First-principles data

W₂CrSe₄Te₂ (No. 156), under uniaxial strain of -1.2% in the [0001] direction
functional: LDA+U
remark: not the ground state; doubtful
calculated smallest direct gap: 0.829 eV